Calculated properties

compound; case; functional; remark; tr(ε_∞)/3
aluminum-doped monoclinic HfO₂ (P21/c) with a dopant cation fraction of 6.25%, compensating oxygen vacancies at a site fraction of 1.56% and the dopants filling neighboring cation planes one by one along the polar phase's c direction; stress-free, Hf30Al2O63 cell; PBEsol; not checked against measurements; 4.84
vacancy-compensated, anion-doped Pca2₁ HfO₂ with N on 6.25% of anion sites and 3.12% of O sites empty; stress-free, Hf32O58N4 cell; r²SCAN; not checked against measurements; 4.88
P21/c-phase ZrO₂ with 6.25% of cation sites La, 6.25% of cation sites Gd and 3.12% of O sites vacant to compensate charge; stress-free, one quasi-random Zr28La2Gd2O62 cell; PBEsol; not checked against measurements; 5.18
Lu/Ta co-substituted Pca2₁ Hf₀.₅Zr₀.₅O₂ (Lu on 12.5% of cation sites, Ta on 12.5% of cation sites); stress-free, one quasi-random Hf12Zr12Lu4Ta4O64 cell; r²SCAN; not checked against measurements; 4.89
polar orthorhombic (Pca21) ZrO2 with Ca on 3.12% of the cation sites and compensating vacancies on 1.56% of the O sites; stress-free, one quasi-random Zr31CaO63 cell; r²SCAN; not checked against measurements; 4.96
Si-Ti co-doped m-ZrO₂ (P21/c), 6.25 cat% Si and 6.25 cat% Ti; stress-free, one quasi-random Zr28Si2Ti2O64 cell; HSE06; "not checked against measurements; the monoclinic phase is strongly distorted"; 4.50
monoclinic (P21/c) ZrO2 with Al on 12.5% of the cation sites, Ge on 6.25% of the cation sites and compensating vacancies on 3.12% of the O sites; stress-free, one quasi-random Zr26Al4Ge2O62 cell; r²SCAN; not checked against measurements; 4.56
Pca2₁ HfO₂ with 6.25% Nd on cation sites, compensated by vacancies on 1.56% of O sites; stress-free, one quasi-random Hf30Nd2O63 cell; PBEsol; not checked against measurements; 5.10
t-phase (P42/nmc) ZrO₂ with Al dopants on 6.25% of cation sites and both compensating (1.56%) and uncompensated (3.12%) vacancies on the O sublattice; stress-free, one quasi-random Zr30Al2O61 cell; HSE06; not checked against measurements; 4.98
ZrO₂ in the polar orthorhombic Pca2_1 structure with Al replacing 6.25% and Ga replacing 6.25% of the cations, charge-balanced by vacancies on 3.12% of the O sites; stress-free, one quasi-random Zr28Al2Ga2O62 cell; PBEsol; "not checked against measurements; the polar phase is strongly distorted"; 5.26
C-doped m-ZrO₂ (P21/c), 6.25 cat% C; stress-free, one quasi-random Zr30C2O64 cell; r²SCAN+rVV10; not checked against measurements; 4.70
Pca2₁ Hf₀.₇₅Zr₀.₂₅O₂ with 12.5% La on cation sites, compensated by vacancies on 3.12% of O sites; stress-free, one quasi-random Hf21Zr7La4O62 cell; HSE06; "not checked against measurements; the polar phase is strongly distorted"; 4.40
tetragonal (P42/nmc) ZrO2 with Y on 12.5% of the cation sites and compensating vacancies on 3.12% of the O sites; clamped to the polar phase's (111) plane at +2% biaxial strain, in its own lowest orientation, one quasi-random Zr28Y4O62 cell; r²SCAN+rVV10; "not checked against measurements; the tetragonal cell is distorted, and is tetragonal only on average"; 4.90
Sc-Ta co-doped m-ZrO₂ (P21/c), 3.12 cat% Sc and 3.12 cat% Ta; stress-free, one quasi-random Zr30ScTaO64 cell; r²SCAN+rVV10; not checked against measurements; 4.91
tetragonal (P42/nmc) Hf0.5Zr0.5O2; clamped to the polar phase's (001) plane at +1% biaxial strain, in its own lowest orientation, one quasi-random Hf16Zr16O64 cell; PBEsol; not checked against measurements; 5.33
Pca2₁ HfO₂ with 12.5% Bi on cation sites, compensated by vacancies on 3.12% of O sites; stress-free, one quasi-random Hf28Bi4O62 cell; HSE06; not checked against measurements; 4.57